First-principles data

| crystal | system | functional | remark | result |
|---|---|---|---|---|
| organosilicate glass (SiCOH) with one methyl group to each Si (modelled as Si22C22O33H66) | reaction Si-CH3 + H2S → Si-SH + CH4 of one molecule with one Si-CH3 bond, at one 1.84 Å bond picked as typical, with the attacked Si bonded to O at 1.63, O at 1.63, O at 1.63 and C at 1.84 Å, and the leaving C to 3 H and 1 Si at angles of 111°, 111° and 111° to the bond, before the molecule comes | r2SCAN+rVV10 | the glass is a bond-switching model | Bader charge of the attacked Si 3.16 e; Bader charge of the leaving C -0.75 e |
| gaseous SrMe2 | name: dimethylstrontium | binary-encounter-Bethe (BEB) theory on Hartree-Fock orbitals with an ωB97M-V threshold | this method missed its lab check | peak total electron-impact ionization cross section 12.3 Å² |
| amorphous multicomponent oxide with In, Ga and Zn cations in a mole ratio of 1:3:6 | Zn atom (bonded to 4 O at 1.91 to 2.01 Å), defect-free, quenched sample 7 | r2SCAN with semicore states | such values missed their lab check; a learned potential made the glass | quadrupole coupling C_Q of ⁶⁷Zn -16.7 MHz |
| C diffusion along the coincidence interface of Ir(111) with Al-terminated α-Al2O3(0001) | matched at 3:1 surface cells, rotated by 30°, Al2O3 strained by -1.1% and -1.1% | r2SCAN | this method missed its lab check; an idealized interface; the cell's two interfaces act on each other across the thin layer | energy of the substitutional C above the most stable state of C there 0.18 eV; energy of the interstitial C above the most stable state of C there 0.00 eV |